DFT results

A (110) film of IrRhZnSn (about 9 Å thick, with Ru for the outermost Ir) was studied in PBEsol, where its mean NN distance equals 2.620 Å, its thickness between the outermost atoms equals 6.893 Å and its nearest-neighbor distance between a substituted site and the rest of the film equals 2.580 Å.
a TiNi<sub>2</sub>Al<sub>5</sub>(100) slab in I4/mmm, No. 139 (t<sub>film</sub> = 5.9 Å) was studied in r²SCAN, where its mean NN distance equals 2.454 Å, its z<sub>max</sub> − z<sub>min</sub> of the slab's atomic positions equals 4.136 Å and its closest atom–atom distance equals 2.313 Å.
a HfZr<sub>3</sub>N<sub>4</sub>(110) slab in P4/mmm, No. 123 (t<sub>film</sub> = 6.8 Å) was studied in r²SCAN, where its mean NN distance equals 2.214 Å, its z<sub>max</sub> − z<sub>min</sub> of the slab's atomic positions equals 4.777 Å and its closest atom–atom distance equals 2.130 Å.
an YScMn<sub>2</sub>CSi<sub>2</sub>(010) slab in Cm, No. 8 (t<sub>film</sub> = 5.5 Å) was studied in r²SCAN, where its mean NN distance equals 2.167 Å, its z<sub>max</sub> − z<sub>min</sub> of the slab's atomic positions equals 3.976 Å and its closest atom–atom distance equals 1.823 Å.
A slab cut parallel to the (110) plane of Mg<sub>2</sub>Sc<sub>2</sub>MnS<sub>6</sub> (thickness: approx. 10 Å, indexing: ordered cell, substitution: Se for outermost S) was studied in PBEsol, where its mean NN distance equals 2.460 Å, its thickness between the outermost atoms equals 10.31 Å and its nearest-neighbor distance between a substituted site and the rest of the film equals 2.543 Å.
a TiPo(11-20) slab in P6<sub>3</sub>/mmc, No. 194 (t<sub>film</sub> = 7.4 Å) was studied in r²SCAN, where its mean NN distance equals 2.746 Å, its z<sub>max</sub> − z<sub>min</sub> of the slab's atomic positions equals 6.264 Å and its closest atom–atom distance equals 2.673 Å.
A 2D sheet of NpSeO<sub>5</sub> in P2<sub>1</sub>/m, No. 11 (N = 2 layers) was studied in rVV10 (remark: doubtful: the run may have ended in a false, metastable or unconverged electronic or spin state), where its mean NN distance equals 1.760 Å, its thickness between the outermost atoms equals 8.717 Å and its average interlayer distance d equals 5.300 Å.
Within PBEsol, the (100) surface of CsBeF3 in P212121 (9.6 Å film) is found to have a mean NN distance of 1.798 Å, a z<sub>max</sub> − z<sub>min</sub> of the slab's atomic positions of 7.459 Å and a closest atom–atom distance of 1.460 Å.
Within PBEsol, a slab cut parallel to the (111) plane of Mg<sub>3</sub>Ga (approx. thickness 12 Å, In instead of the outermost Ga) is found to have a mean NN distance of 3.034 Å, a thickness between the outermost atoms of 10.24 Å and a nearest-neighbor distance between a substituted site and the rest of the film of 3.050 Å.
Within r²SCAN, the (001) surface of Ti2NbSn in Cmcm (9.4 Å film) is found to have a mean NN distance of 2.755 Å, a z<sub>max</sub> − z<sub>min</sub> of the slab's atomic positions of 7.652 Å and a closest atom–atom distance of 2.705 Å.
Within r²SCAN, a Ca<sub>2</sub>PtAs<sub>2</sub>(110) slab in C2/m, No. 12 (t<sub>film</sub> = 7.9 Å) is found to have a mean NN distance of 2.596 Å, a z<sub>max</sub> − z<sub>min</sub> of the slab's atomic positions of 6.801 Å and a closest atom–atom distance of 2.370 Å.
Within HSE06, a MgCdTe<sub>2</sub>(110) slab in Pmc2<sub>1</sub>, No. 26 (t<sub>film</sub> = 4.0 Å) is found to have a mean NN distance of 2.737 Å, a z<sub>max</sub> − z<sub>min</sub> of the slab's atomic positions of 2.086 Å and a closest atom–atom distance of 2.722 Å.
a LaHf<sub>2</sub>Ir<sub>2</sub>(100) slab in I4/mmm, No. 139 (t<sub>film</sub> = 8.9 Å) was studied in r²SCAN, where its mean NN distance equals 2.681 Å, its z<sub>max</sub> − z<sub>min</sub> of the slab's atomic positions equals 6.731 Å and its closest atom–atom distance equals 2.504 Å.
a Ti<sub>2</sub>Al<sub>5</sub>(100) slab in C2/m, No. 12 (t<sub>film</sub> = 17.0 Å) was studied in r²SCAN, where its mean NN distance equals 2.713 Å, its z<sub>max</sub> − z<sub>min</sub> of the slab's atomic positions equals 14.96 Å and its closest atom–atom distance equals 2.629 Å.
Within r²SCAN, a CrMoCN(11-20) slab in P-3m1, No. 164 (t<sub>film</sub> = 6.9 Å) (remark: doubtful) is found to have a mean NN distance of 2.005 Å, a z<sub>max</sub> − z<sub>min</sub> of the slab's atomic positions of 5.496 Å and a closest atom–atom distance of 1.912 Å.
Within r²SCAN, a Nb<sub>2</sub>W<sub>3</sub>Mo<sub>6</sub>(110) slab in C2/m, No. 12 (t<sub>film</sub> = 8.8 Å) is found to have a mean NN distance of 2.645 Å, a z<sub>max</sub> − z<sub>min</sub> of the slab's atomic positions of 8.225 Å and a closest atom–atom distance of 2.591 Å.
a Cu<sub>2</sub>Al(001) slab in Cmcm, No. 63 (t<sub>film</sub> = 8.5 Å) was studied in r²SCAN, where its mean NN distance equals 2.524 Å, its z<sub>max</sub> − z<sub>min</sub> of the slab's atomic positions equals 6.569 Å and its closest atom–atom distance equals 2.510 Å.
Within HSE06, a CdZn<sub>4</sub>S<sub>4</sub>Se(100) slab in I-4m2, No. 119 (t<sub>film</sub> = 5.8 Å) is found to have a mean NN distance of 2.337 Å, a z<sub>max</sub> − z<sub>min</sub> of the slab's atomic positions of 4.307 Å and a closest atom–atom distance of 2.281 Å.
a Co<sub>3</sub>Sn<sub>4</sub>(10-11) slab in R-3m, No. 166 (t<sub>film</sub> = 10.3 Å) was studied in r²SCAN, where its mean NN distance equals 2.526 Å, its z<sub>max</sub> − z<sub>min</sub> of the slab's atomic positions equals 8.719 Å and its closest atom–atom distance equals 2.397 Å.
a SrFeRhAs<sub>2</sub>(100) slab in I-4m2, No. 119 (t<sub>film</sub> = 7.9 Å) was studied in r²SCAN, where its mean NN distance equals 2.515 Å, its z<sub>max</sub> − z<sub>min</sub> of the slab's atomic positions equals 7.723 Å and its closest atom–atom distance equals 2.314 Å.
an Al<sub>5</sub>P<sub>2</sub>Sb<sub>3</sub>(100) slab in Imm2, No. 44 (t<sub>film</sub> = 8.3 Å) was studied in HSE06, where its mean NN distance equals 2.464 Å, its z<sub>max</sub> − z<sub>min</sub> of the slab's atomic positions equals 7.157 Å and its closest atom–atom distance equals 2.325 Å.
The (11-20) surface of LaYSeS in R3m (8.0 Å film) was studied in r²SCAN, where its mean NN distance equals 2.769 Å, its z<sub>max</sub> − z<sub>min</sub> of the slab's atomic positions equals 6.362 Å and its closest atom–atom distance equals 2.619 Å.
A sheet of Ga2Te5 in Cmc21 (2 layers) was studied in HSE06+D3, where its mean NN distance equals 2.658 Å, its thickness between the outermost atoms equals 10.92 Å and its average interlayer distance d equals 6.856 Å.
The (010) surface of Cs2AgVS4 in Fddd (10.5 Å film) was studied in HSE06, where its mean NN distance equals 2.496 Å, its z<sub>max</sub> − z<sub>min</sub> of the slab's atomic positions equals 9.365 Å and its closest atom–atom distance equals 2.131 Å.
A slab cut parallel to the (001) plane of thorium nitride (approx. thickness 13 Å, Sc instead of the outermost Th) was studied in PBEsol, where its mean NN distance equals 2.248 Å, its thickness between the outermost atoms equals 9.655 Å and its nearest-neighbor distance between a substituted site and the rest of the film equals 2.068 Å.
a Ca<sub>5</sub>S<sub>4</sub>Se(010) slab in C2/m, No. 12 (t<sub>film</sub> = 6.0 Å) was studied in HSE06, where its mean NN distance equals 2.808 Å, its z<sub>max</sub> − z<sub>min</sub> of the slab's atomic positions equals 4.311 Å and its closest atom–atom distance equals 2.758 Å.
Within r²SCAN, a CuAl<sub>4</sub>(110) slab in I4/mmm, No. 139 (t<sub>film</sub> = 4.0 Å) is found to have a mean NN distance of 2.638 Å, a z<sub>max</sub> − z<sub>min</sub> of the slab's atomic positions of 2.094 Å and a closest atom–atom distance of 2.525 Å.
a BaAl<sub>2</sub>Te<sub>4</sub>(101) slab in P4/nbm, No. 125 (t<sub>film</sub> = 7.8 Å) was studied in HSE06, where its mean NN distance equals 2.673 Å, its z<sub>max</sub> − z<sub>min</sub> of the slab's atomic positions equals 7.149 Å and its closest atom–atom distance equals 2.441 Å.
an Y<sub>5</sub>Bi<sub>4</sub>S(001) slab in I4/m, No. 87 (t<sub>film</sub> = 6.1 Å) was studied in r²SCAN, where its mean NN distance equals 2.980 Å, its z<sub>max</sub> − z<sub>min</sub> of the slab's atomic positions equals 3.757 Å and its closest atom–atom distance equals 2.720 Å.
Within r²SCAN, a Zr<sub>3</sub>VIn<sub>2</sub>C<sub>2</sub>(11-20) slab in P3m1, No. 156 (t<sub>film</sub> = 4.9 Å) is found to have a mean NN distance of 2.319 Å, a z<sub>max</sub> − z<sub>min</sub> of the slab's atomic positions of 3.290 Å and a closest atom–atom distance of 1.953 Å.
Within r²SCAN, the (101) surface of NiAu4 in I4/m (10.0 Å film) is found to have a mean NN distance of 2.685 Å, a z<sub>max</sub> − z<sub>min</sub> of the slab's atomic positions of 9.174 Å and a closest atom–atom distance of 2.627 Å.
Within PBEsol, a (110) film of TiRu2Si (about 15 Å thick, with Sn for the outermost Si) is found to have a mean NN distance of 2.541 Å, a thickness between the outermost atoms of 13.56 Å and a nearest-neighbor distance between a substituted site and the rest of the film of 2.650 Å.